Within r2SCAN+rVV10 + transition-state theory with a kT/h prefactor, near-interface regular Al–O bond, a-Al2O3 on a-In3GaZn2O8 (2.8 Å into the amorphous Al2O3 from interface 2, total charge 0, reaction: among the atoms of Al-O + HF, a step that breaks O-Al, Al-O, Al-O and O-H and forms Al-O, Al-O and O-H) (remark: one path at one site in one model; a more direct path may be much lower; an end point may not be fully relaxed; more than one step, with one saddle converged; not checked against measurements) is found to have a log10(kf/s⁻¹) with zero-point energy correction at 125 °C of 6.7, a log10(kf/s⁻¹) with zero-point energy correction at 400 °C of 9.5, a zero-point-corrected log10 of the reverse reaction rate in s⁻¹ at 125 °C of 2.0 and a zero-point-corrected log10 of the reverse reaction rate in s⁻¹ at 400 °C of 6.7.
Within HSE06 + transition-state theory with a kT/h prefactor, an O vacancy near the interface of amorphous SiO2 on amorphous InGaZnO4 (1.2 Å into the amorphous InGaZnO4 from interface 2, total charge +1, reaction: H in the O vacancy → the vacancy + H on a nearby anion) (remark: one path at one site in one model; not checked against measurements) is found to have a log10(kf/s⁻¹) with zero-point energy correction at 125 °C of 1.6 and a log10(kf/s⁻¹) with zero-point energy correction at 400 °C of 6.4.
Within r2SCAN+rVV10 + transition-state theory with a kT/h prefactor, a regular C-C bond near the interface of SiO2 on the polar faces of 4H-SiC (model 4) (1.1 Å into the 4H-SiC from interface 1, the Si face, (0001), of 4H-SiC against SiO2, total charge 0, reaction: C-C + H2O → C-OH + H-C) (remark: one path at one site in one model; not checked against measurements) is found to have a log10(kf/s⁻¹) with zero-point energy correction at 125 °C of -29.1, a log10(kf/s⁻¹) with zero-point energy correction at 400 °C of -11.7, a zero-point-corrected log10 of the reverse reaction rate in s⁻¹ at 125 °C of -8.1 and a zero-point-corrected log10 of the reverse reaction rate in s⁻¹ at 400 °C of 0.7.
Within HSE06 + transition-state theory with a kT/h prefactor, a three-coordinated Si dangling-bond site (all three neighbours O) near the interface of SiO2 on a Si(001) substrate, interface model 4 (3.8 Å into the amorphous SiO2 from interface 1, total charge 0, reaction: Si• + H2 → Si-H + H) (remark: one path at one site in one model; this method missed its lab check) is found to have a log10(kf/s⁻¹) with zero-point energy correction at 125 °C of 9.3 and a log10(kf/s⁻¹) with zero-point energy correction at 400 °C of 11.0.